formula & symmetry & method & K0 [GPa] \\
\hline
Zr3Mn2Au & No. 123 & DFT-PBEsol & 156 \\
Co3Pt4Cu & No. 123 & DFT-PBEsol & 244 \\